DFT results

Within HSE06 (partly with r2SCAN force constants) + T-matrix and Boltzmann transport, Ta$_{C}$ in zinc-blende SiC (charge +3, Ta relaxed off the site, like an interstitial beside a vacancy, no free-carrier scattering) (remark: the same calculation in r2SCAN missed its lab check on dopants that give free carriers; the defect's scattering is probably a little low; may not be converged in the phonon mesh) is found to have a defect concentration for a 10% reduction in lattice thermal conductivity at 300 K of 8.1e+17 cm⁻³ and a defect concentration for a 50% reduction in lattice thermal conductivity at 300 K of 1.5e+19 cm⁻³.
Within PBEsol (partly with r2SCAN force constants) + T-matrix and Boltzmann transport, phosphorus vacancies in 3C-GaP (charge +1, no free-carrier scattering) (remark: the same calculation in r2SCAN missed its lab check on dopants that give free carriers; the defect's scattering is probably a little low; a lower structure may have been missed; this charge state may not be the stable one; rough, as an atom is too loosely held to be harmonic) is found to have a defect concentration for a 10% reduction in lattice thermal conductivity at 300 K of 8.2e+17 cm⁻³ and a defect concentration for a 50% reduction in lattice thermal conductivity at 300 K of 1.4e+19 cm⁻³.
Ti$_{B}$ in cubic BAs (F-43m) (neutral, 1 unpaired electron, Ti relaxed off the site, like an interstitial beside a vacancy) was studied in HSE06 (partly with r2SCAN force constants) + T-matrix and Boltzmann transport (remark: the same calculation in r2SCAN missed its lab check; leaves out scattering by the defect's spin or reorientation; rough, as its electronic state depends on the k-points), where its defect concentration for a 10% reduction in lattice thermal conductivity at 300 K equals 1.8e+17 cm⁻³ and its defect concentration for a 50% reduction in lattice thermal conductivity at 300 K equals 1.8e+18 cm⁻³.
Within PBEsol (partly with r2SCAN force constants) + T-matrix and Boltzmann transport, Na$_{In}$ in ZnInGaO$_{4}$ (R3m) (ordered model, charge -2, no free-carrier scattering, averaged over directions) (remark: the same calculation in r2SCAN missed its lab check on dopants that give free carriers; the defect's scattering is probably a little low; the change in the bonds probably reaches beyond the atoms calculated; the real, disordered material conducts heat much less well) is found to have a defect concentration for a 10% reduction in lattice thermal conductivity at 300 K of 6.1e+19 cm⁻³ and a defect concentration for a 50% reduction in lattice thermal conductivity at 300 K of 9.4e+20 cm⁻³.
Se$_{N}$ in beta-Si$_{3}$N$_{4}$ (P6$_{3}$/m) (2c (on the threefold axis) N site, charge +1, no free-carrier scattering, averaged over directions) was studied in PBEsol (partly with r2SCAN force constants) + T-matrix and Boltzmann transport (remark: the same calculation in r2SCAN missed its lab check on dopants that give free carriers; the defect's scattering is probably a little low; this method makes the pure crystal's conductivity far too high; a defect's relative effect may be much too large), where its defect concentration for a 10% reduction in lattice thermal conductivity at 300 K equals 4.1e+18 cm⁻³ and its defect concentration for a 50% reduction in lattice thermal conductivity at 300 K equals 7.1e+19 cm⁻³.
Sb$_{Ga}$ in α-GaN (charge +2, no free-carrier scattering, averaged over directions) was studied in r2SCAN + T-matrix and Boltzmann transport (remark: this method missed its lab check on dopants that give free carriers; the defect's scattering is probably a little low), where its defect concentration for a 10% reduction in lattice thermal conductivity at 300 K equals 1.4e+19 cm⁻³ and its defect concentration for a 50% reduction in lattice thermal conductivity at 300 K equals 2e+20 cm⁻³.
H on C's site in C (Fd-3m) (charge -1, 2 unpaired electrons, H relaxed off the site, no free-carrier scattering) was studied in PBEsol (partly with r2SCAN force constants) + T-matrix and Boltzmann transport (remark: the same calculation in r2SCAN missed its lab check on dopants that give free carriers; leaves out scattering by the defect's spin or reorientation; from a small supercell, whose images affect the defect strongly), where its defect concentration for a 10% reduction in lattice thermal conductivity at 300 K equals 2.9e+18 cm⁻³ and its defect concentration for a 50% reduction in lattice thermal conductivity at 300 K equals 4.1e+19 cm⁻³.
K$_{Al}$ in α-Al$_{2}$O$_{3}$ (R-3c) (charge -2, K relaxed off the site, no free-carrier scattering, averaged over directions) was studied in PBEsol (partly with r2SCAN force constants) + T-matrix and Boltzmann transport (remark: the same calculation in r2SCAN missed its lab check on dopants that give free carriers; the defect's scattering is probably a little low), where its defect concentration for a 10% reduction in lattice thermal conductivity at 300 K equals 2.8e+19 cm⁻³ and its defect concentration for a 50% reduction in lattice thermal conductivity at 300 K equals 4.9e+20 cm⁻³.
Within r2SCAN + T-matrix and Boltzmann transport, H$_{O}$ in baddeleyite-type HfO$_{2}$ (threefold O site, charge +1, no free-carrier scattering, averaged over directions) (remark: this method missed its lab check on dopants that give free carriers; the defect's scattering is probably a little low; the host's anharmonic force constants fit less well than usual) is found to have a defect concentration for a 10% reduction in lattice thermal conductivity at 300 K of 1.4e+20 cm⁻³.
C$_{Ge}$ in zinc-blende GeSi (F-43m) (ordered model, neutral) was studied in r2SCAN + T-matrix and Boltzmann transport (remark: this method missed its lab check; the real, disordered material conducts heat much less well), where its defect concentration for a 10% reduction in lattice thermal conductivity at 300 K equals 1.1e+19 cm⁻³ and its defect concentration for a 50% reduction in lattice thermal conductivity at 300 K equals 1.6e+20 cm⁻³.
Ti$_{Al}$ in wurtzite AlN (P6$_{3}$mc) (charge +1, no free-carrier scattering, averaged over directions) was studied in r2SCAN + T-matrix and Boltzmann transport (remark: this method missed its lab check on dopants that give free carriers; the defect's scattering is probably a little low), where its defect concentration for a 10% reduction in lattice thermal conductivity at 300 K equals 1.6e+19 cm⁻³ and its defect concentration for a 50% reduction in lattice thermal conductivity at 300 K equals 2.5e+20 cm⁻³.
Within HSE06 (partly with r2SCAN force constants) + T-matrix and Boltzmann transport, B$_{Al}$ in B3 AlAs (neutral) (remark: the same calculation in r2SCAN missed its lab check) is found to have a defect concentration for a 10% reduction in lattice thermal conductivity at 300 K of 8.5e+18 cm⁻³ and a defect concentration for a 50% reduction in lattice thermal conductivity at 300 K of 1.4e+20 cm⁻³.
Within r2SCAN + T-matrix and Boltzmann transport, Er$_{Si}$ in diamond cubic Si (Fd-3m) (charge -1, Er relaxed off the site, no free-carrier scattering) (remark: this method missed its lab check on dopants that give free carriers; rough, as an atom is too loosely held to be harmonic) is found to have a defect concentration for a 10% reduction in lattice thermal conductivity at 300 K of 3.6e+17 cm⁻³ and a defect concentration for a 50% reduction in lattice thermal conductivity at 300 K of 1.6e+19 cm⁻³.
Within r2SCAN + T-matrix and Boltzmann transport, As$_{Al}$ in cubic AlP (charge +2, no free-carrier scattering) (remark: this method missed its lab check on dopants that give free carriers; the defect's scattering is probably a little low) is found to have a defect concentration for a 10% reduction in lattice thermal conductivity at 300 K of 1e+19 cm⁻³ and a defect concentration for a 50% reduction in lattice thermal conductivity at 300 K of 1.3e+20 cm⁻³.
Within HSE06 (partly with r2SCAN force constants) + T-matrix and Boltzmann transport, Ce$_{Mg}$ in B1 MgO (charge +2, no free-carrier scattering) (remark: the same calculation in r2SCAN missed its lab check on dopants that give free carriers; the defect's scattering is probably a little low) is found to have a defect concentration for a 10% reduction in lattice thermal conductivity at 300 K of 1.4e+19 cm⁻³ and a defect concentration for a 50% reduction in lattice thermal conductivity at 300 K of 2.1e+20 cm⁻³.
Y$_{Ga}$ in monoclinic Ga$_{2}$O$_{3}$ (octahedral Ga site, neutral, averaged over directions) was studied in r2SCAN + T-matrix and Boltzmann transport (remark: this method missed its lab check), where its defect concentration for a 10% reduction in lattice thermal conductivity at 300 K equals 3.9e+19 cm⁻³ and its defect concentration for a 50% reduction in lattice thermal conductivity at 300 K equals 8.8e+20 cm⁻³.
Within r2SCAN + T-matrix and Boltzmann transport, Zn$_{In}$ in cubic In$_{2}$O$_{3}$ (C2-symmetric In site, charge -1, no free-carrier scattering) (remark: this method missed its lab check on dopants that give free carriers; the defect's scattering is probably a little low) is found to have a defect concentration for a 10% reduction in lattice thermal conductivity at 300 K of 2.6e+20 cm⁻³.
Sr on Ga's site in zinc-blende GaAs (F-43m) (charge -1, Sr relaxed off the site, no free-carrier scattering) was studied in HSE06 (partly with r2SCAN force constants) + T-matrix and Boltzmann transport (remark: the same calculation in r2SCAN missed its lab check on dopants that give free carriers; the defect's scattering is probably a little low; from a small supercell, whose images affect the defect strongly), where its defect concentration for a 10% reduction in lattice thermal conductivity at 300 K equals 2.2e+18 cm⁻³ and its defect concentration for a 50% reduction in lattice thermal conductivity at 300 K equals 4.9e+19 cm⁻³.
Mg on B's site in BN (F-43m) (charge -1, no free-carrier scattering) was studied in HSE06 (partly with r2SCAN force constants) + T-matrix and Boltzmann transport (remark: the same calculation in r2SCAN missed its lab check on dopants that give free carriers; the defect's scattering is probably a little low), where its defect concentration for a 10% reduction in lattice thermal conductivity at 300 K equals 3.8e+18 cm⁻³ and its defect concentration for a 50% reduction in lattice thermal conductivity at 300 K equals 7.9e+19 cm⁻³.
Within PBEsol (partly with r2SCAN force constants) + T-matrix and Boltzmann transport, B$_{Be}$ in bromellite (BeO) (charge +1, no free-carrier scattering, averaged over directions) (remark: the same calculation in r2SCAN missed its lab check on dopants that give free carriers; the defect's scattering is probably a little low) is found to have a defect concentration for a 10% reduction in lattice thermal conductivity at 300 K of 2.5e+19 cm⁻³ and a defect concentration for a 50% reduction in lattice thermal conductivity at 300 K of 4.6e+20 cm⁻³.
Within r2SCAN + T-matrix and Boltzmann transport, C$_{Ge}$ in Ge-I (neutral) (remark: this method missed its lab check) is found to have a defect concentration for a 10% reduction in lattice thermal conductivity at 300 K of 3.1e+19 cm⁻³ and a defect concentration for a 50% reduction in lattice thermal conductivity at 300 K of 6.4e+20 cm⁻³.